compound  symmetry  system  theory  remark  result
4H-SiC  -  defect pair of a substitutional Ga impurity at the Si site and a substitutional B impurity at the Si site (Ga_{Si}–B_{Si}), 4H polytype, charge -1, C1 symmetry, local vibrational mode: the 2nd highest of 3, in a phonon gap  r2SCAN  its lab check passed, but had no case like this  harmonic vibrational frequency 672 cm^-1; harmonic vibrational frequency (96-site supercell, single k-point) 684 cm^-1; harmonic wavenumber ν̃ after ¹¹B → ¹⁰B isotope substitution of the defect boron atom 678 cm^-1
a-In–Ga–Zn–O with cation ratio In:Ga:Zn = 2:1:2  -  In atom (bonded to 5 O; 3.75 Å from the defect) at an O vacancy with one H 2.3 Å away (charge -1; as H on metal; the missing O was bonded to 2 In and 1 Zn; the metals nearest to the vacant site are In at 1.6 Å, In at 1.8 Å, Zn at 2.3 Å, Zn at 2.8 Å and Zn at 3.3 Å)  HSE06 on r²SCAN geometries  such values missed their lab check, which had only other elements; a learned potential made the glass; metals trap two of the electrons, and in HSE06 such forms are almost never as stable as charge +1  ¹¹⁵In C_Q 176 MHz
amorphous Hf41Si11N48 with one added Re atom  -  relaxed from the largest voids, mean over sites  RPBE on r²SCAN geometries  not checked against measurements; a learned potential made the glass  formation energy in the Re-rich limit (bulk Re reference) 1.31 eV
thermal ALD of Pt on Pt(111) from Pt(CH3)3Cp, then O2, then CH3OH  -  doses: 10 Pa for 2 s then 100 Pa for 10 s then 100 Pa for 10 s, with 5 s purges  a mean-field microkinetic model on rev-vdW-DF2 (worse than guessing on published processes)  this model missed its lab check; depends on steps whose barriers are unknown; the precursor already loosens a ligand as it lands; the model has no sink for the precursor's carbon, so any that stays limits growth; no growth of Pt, with solid C favoured; that may be false, as this functional puts deposition too far uphill  net Pt loading per cycle at T = 100 °C 0.015 atoms/nm²
baddeleyite-type HfO2  -  defect pair of an O interstitial and a substitutional Zr impurity at the Hf site (O_{i}–Zr_{Hf}), charge -1, spin 1/2, about C1 symmetry, nucleus: Hf with 8 O at 2.06 to 2.31 Å, 2.1 Å from the atom with the most spin  PBEsol on HSE06 geometries  this charge is never the stable one  net spin within the atom's Voronoi cell -0.011 electrons
the aqueous cleavage of the Si-O bond of SiF3-OSi(OH)F2 (a cluster model of SiO2) by water (helped by H3PO4)  -  3 further explicit waters, etchant at 1 mol/L, an alternative to the lowest path found, associative path  PBE0-D3(BJ)/SMD//B3LYP-D4  this method missed its lab check; rough, as a constrained structure stands in for a saddle  maximum Gibbs energy rise from the reactants or any minimum to a later transition state at 25 °C 56.3 kJ/mol
RuAl  No. 221  random distribution of Hf on the Al sublattice, 2.8 per 100 lattice sites, or 6% of the Al sites  PBEsol  -  density of states at the Fermi level 0.80 states/(eV atom)
a-In–Ga–Zn–O with cation ratio In:Ga:Zn = 1:2:1  -  Zn atom (bonded to 4 O; 3.10 Å from the defect) at an O vacancy holding two H (charge +2; as one H on metal and a hydroxyl; the missing O was bonded to 2 In, 1 Ga and 1 Zn; nearest metals Zn at 2.0 Å, In at 2.2 Å, In at 2.3 Å, Ga at 2.5 Å and In at 3.4 Å)  LAK on r²SCAN geometries  such values missed their lab check; a learned potential made the glass  ⁶⁷Zn quadrupole coupling constant (C_Q) 33.2 MHz
clean silicon (111) surface with its 2×2 adatom–rest-atom reconstruction  -  O atom (in ClMoO2; bonded to Mo, and to Si of the surface; one of 2 alike) of reacted MoO2Cl2 (split into ClMoO2 (on Si) and Cl (on Si)), coverage 0.65 per nm²  r²SCAN+rVV10  the real surface's full reconstruction is left out; other products may be lower  bond distance R(O–Mo) 1.91 angstrom; O–Si bond length to the surface 1.70 angstrom; height z (z = 0 at the top heavy atom of the adsorbate-free surface) 0.4 angstrom
Ag  No. 225  Ti_Ag at the 1/2⟨110⟩ edge dislocation, Burgers vector 1/2⟨110⟩, line along ⟨112⟩, glide plane (111), one defect per 9.9 Å of line  PBEsol  the same calculation in r2SCAN missed its lab check; only the best place tried, as it's hardly bound or is repelled  segregation energy to the dislocation, sign chosen so that positive means attraction 0.00 eV
AlN(10-10) surface with each top-layer Al capped by one NH2 and each top-layer N by one H  -  band of the rock of CH3 bonded to N (mixed with the antisymmetric N-C stretch of CH3 bonded to N; the 3rd highest in wavenumber of 3 such; 6 modes per cell) at the reacting site after the step N-H* + Hf(NMe2)4 → N-Hf(NMe2)3* + HNMe2, 0.9 nm² cell  PBEsol  not checked against measurements; the product may have lower forms  absolute IR intensity A per cell (E-field perpendicular to the surface) 0.6 km/mol
Zn(C2H5)2 adsorbed on the Mo(110) surface precovered with 2.9 × 10^14 (CH3)3CN/cm²  -  1.75 nm² cell  r²SCAN+rVV10//rev-vdW-DF2  the same calculation in rev-vdW-DF2 missed its lab check on clean surfaces; an adsorbed state may be short-lived; only a state on top of the layer, and a chemisorbed one may have been missed; it may split as it lands  adsorption energy E_ads (negative = bound) -0.46 eV
the third transition state in the aqueous cleavage of the Si-O bond of SiF3-OSi(OH)3 (a cluster model of SiO2) by OH⁻  -  1 further explicit water, etchant at 1 mol/L, associative path; at this point: Si-O breaks and H transfer  B3LYP-D4/C-PCM  -  Si–O distance to the leaving group 2.033 angstrom; magnitude of the imaginary wavenumber 1176 cm^-1
gas-phase conversion of SiF2(CH3)2 to SiF3CH3 via protonolysis by HF with release of CH4  -  -  transition-state theory with Eckart tunneling on PW6B95-D3(BJ)//ωB97X-D3(BJ)  the same calculation in ωB97M-V missed its lab check on rates  decadic logarithm of the reaction rate constant in cm³ per molecule per second at 100 °C in the high-pressure limit -31.8; decadic logarithm of the reaction rate constant in cm³ per molecule per second at 200 °C in the high-pressure limit -27.9; decadic logarithm of the reaction rate constant in cm³ per molecule per second at 300 °C in the high-pressure limit -25.4; decadic logarithm of the reaction rate constant in cm³ per molecule per second at 400 °C in the high-pressure limit -23.5
rutile TiO2  No. 136  substitutional Os impurity at the Ti site (Os_{Ti}), charge +3, spin 1/2, about D2h symmetry  PBEsol on HSE06 geometries  -  integrated spin density summed over all O sites 0.33 electrons; integrated spin density summed over all Os sites 0.58 electrons; integrated spin density summed over all Ti sites 0.09 electrons
amorphous SiO2 with 4.1 OH/nm²  -  band of the O-H stretch of OH bonded to Hf (one mode per cell) at the reacting site after the step (O)2HfCl2* + H2O → (O)2HfCl(OH)* + HCl (earlier: HfCl4 binds at O-H and loses Cl as HCl, then the grafted group loses Cl as HCl to another O-H), 1.5 nm² cell  PBEsol  such values missed their lab check in r2SCAN+rVV10; one small patch, and a learned potential made the glass; the product may have lower forms  harmonic frequency 3785 cm^-1